First-principles data

| Compound | Space group | System | Theory | Remark | Result | measured |
|---|---|---|---|---|---|---|
| hexagonal MnTaN2 | P-6m2 | - | PBE | not the ground state | average DOS within approximately ±0.2 eV of the Fermi level 0.540 states/eV per atom; average electron speed at the Fermi level 2.094 10⁵ m/s; spin polarization near E_F 25.08 %; maximum local spin moment 2.454 μB | - |
| hexagonal MoReS4 | P-6m2 | under an applied pressure of 0.5 GPa | PBEsol | - | average DOS within approximately ±0.2 eV of the Fermi level 0.541 states/eV per atom | - |
| hexagonal AgAl | P-6m2 | +1% equibiaxial strain in (0001) | PBE+SOC | - | average DOS within approximately ±0.2 eV of the Fermi level 0.251 states/eV per atom; average electron speed at the Fermi level 9.756 10⁵ m/s | - |
| bcc Fe | Im-3m | started as bcc | PBEsol | - | average DOS within approximately ±0.2 eV of the Fermi level 0.938 states/eV per atom; average electron speed at the Fermi level 4.179 10⁵ m/s; spin polarization near E_F 45.52 %; polycrystalline shear modulus in the Voigt-Reuss-Hill approximation 106.2 GPa; aggregate Young's modulus Y (VRH) 275.9 GPa; stiffness matrix element C11 331.8 GPa | shear modulus = 81.6 GPa (293 K), Young's modulus = 197 GPa (refined iron), C11 = 237 GPa (bcc, 250 K) |